DFT results

r2SCAN+U gives the (110) face of Ta$_{2}$NiMg$_{2}$O$_{8}$ in C2/c, #15 (terminated by O over O, from the bulk band edges) an E$_{vac}$ − E$_{CBM}$ of 3.29 eV.
r2SCAN predicts that the (010) face of SrNaBO$_{3}$ in P2$_{1}$/c, #14 (terminated by Na over O, from the bulk band edges) has an E$_{vac}$ − E$_{CBM}$ of -0.27 eV.
r2SCAN predicts that the (001) face of MoTe$_{2}$O$_{7}$ in P2$_{1}$/c, #14 (terminated by O over MoO$_{2}$, from the bulk band edges) has an E$_{vac}$ − E$_{CBM}$ of 4.82 eV.
HSE06 gives the (10-11) surface of BiCr3(BO3)4 in R32 (ending in O over O and Cr, from the bulk band edges) an E$_{vac}$ − E$_{CBM}$ of 2.92 eV.
HSE06 predicts that the (103) face of IrSnCuS$_{4}$ in Imma, #74 (terminated by Cu over 2 S, from the bulk band edges) has an E$_{vac}$ − E$_{CBM}$ of 4.46 eV.
r2SCAN+U gives the (10-1) surface of Ni(VO)2(PO4)2 in P21/c (ending in V over 2 O, from the bulk band edges) an E$_{vac}$ − E$_{CBM}$ of 4.26 eV.
r2SCAN gives the (110) face of GaYF$_{6}$ in Fm-3m, #225 (terminated by 2 F over YGaF$_{2}$, from the bulk band edges) an E$_{vac}$ − E$_{CBM}$ of 3.06 eV.
r2SCAN gives the (110) face of chalcopyrite ZnSiN$_{2}$ (terminated by N over ZnSi, from the bulk band edges) an E$_{vac}$ − E$_{CBM}$ of 2.77 eV.
r2SCAN+rVV10 gives the (111) face of CrPS$_{4}$ in C2/m, #12 (terminated by S over S and Cr, from the bulk band edges) an E$_{vac}$ − E$_{CBM}$ of 4.61 eV.
HSE06 gives the (001) face of CrLiP$_{2}$O$_{7}$ in P2$_{1}$, #4 (terminated by O over PO and O, from the bulk band edges) an E$_{vac}$ − E$_{CBM}$ of 5.73 eV.
r2SCAN predicts that the (102) face of TiCu$_{4}$S$_{4}$ in I-42m, #121 (terminated by TiCu4S4 over TiCu4S4, from the bulk band edges) has an E$_{vac}$ − E$_{CBM}$ of 3.57 eV.
r2SCAN+U predicts that the (310) face of GeVO$_{4}$ in I4$_{1}$md, #109 (terminated by 2 O over 2 O, GeV and 2 O, from the bulk band edges) has an E$_{vac}$ − E$_{CBM}$ of 5.65 eV.
r2SCAN predicts that the (110) face of Sc$_{4}$C$_{3}$ in I-43d, #220 (terminated by a half-occupied layer of C over C and Sc, from the bulk band edges) has an E$_{vac}$ − E$_{CBM}$ of 2.95 eV.
r2SCAN predicts that the (101) face of stannite InZn$_{2}$CuS$_{4}$ in I-42m, #121 (terminated by a half-occupied layer of Cu over S, from the bulk band edges) has an E$_{vac}$ − E$_{CBM}$ of 4.38 eV.
r2SCAN gives the (11-20) surface of Sr3CaIrO6 in R-3c (ending in 2 Sr over 2 O, from the bulk band edges) an E$_{vac}$ − E$_{CBM}$ of 2.26 eV.
r2SCAN predicts that the (101) surface of Na5Al3F14 in P4/mnc (ending in F over F and F, from the bulk band edges) has an E$_{vac}$ − E$_{CBM}$ of 1.59 eV.
r2SCAN predicts that the (100) surface of FeSi-type RuSi in P213 (ending in Ru over Si, from the bulk band edges) has an E$_{vac}$ − E$_{CBM}$ of 4.41 eV.
HSE06 predicts that an Ag2TeSeS2(010) slab in Cc (terminated by S over Ag, from the bulk band edges) has an E$_{vac}$ − E$_{CBM}$ of 4.14 eV.
r2SCAN gives the (11-2) face of Ir$_{2}$La$_{5}$O$_{12}$ in C2/m, #12 (terminated by O over IrO$_{4}$, from the bulk band edges) an E$_{vac}$ − E$_{CBM}$ of 3.93 eV.
r2SCAN+rVV10 predicts that the (331) face of SnCs$_{2}$I$_{6}$ double perovskite (terminated by CsI$_{3}$ over Sn, from the bulk band edges) has an E$_{vac}$ − E$_{CBM}$ of 5.44 eV.
HSE06 predicts that the (210) surface of Ca6ZrSe8 in Fm-3m (ending in Se over Ca4Se2, from the bulk band edges) has an E$_{vac}$ − E$_{CBM}$ of 2.84 eV.
HSE06 gives the (100) surface of BaCaGa4O8 in Imm2 (ending in BaCaO2 over O, from the bulk band edges) an E$_{vac}$ − E$_{CBM}$ of 1.59 eV.
HSE06 predicts that the (101) face of chalcopyrite InAgTe$_{2}$ (terminated by Te over In, Te and In, from the bulk band edges) has an E$_{vac}$ − E$_{CBM}$ of 4.47 eV.
HSE06 gives the (10-1) face of Nb$_{3}$Se$_{5}$Cl$_{7}$ in P2$_{1}$/m, #11 (terminated by 3 Se over Cl, from the bulk band edges) an E$_{vac}$ − E$_{CBM}$ of 3.99 eV.